Calculated properties

r2SCAN run on InGaSn4 (Immm), 119Sn Mössbauer spectrum finished: chemical isomer shift of tin relative to SnO2 or CaSnO3 = 2.59 mm/s, nuclear quadrupole splitting of Sn = 0.28 mm/s, tin electric field gradient (Vzz) = -3.40 ×10²¹ V/m², EFG asymmetry parameter η at the Sn site = 0.20